* TaVNb2Se10 (Pm): DFT (PBEsol) crystallographic density D_x 5.360 g/cc, average nearest-neighbour interatomic distance 2.395 Å, lattice parameter a 6.103 Å, unit-cell edge length b 3.866 Å, c lattice constant 15.86 Å, lattice parameter β (conventional cell) 90.81 degrees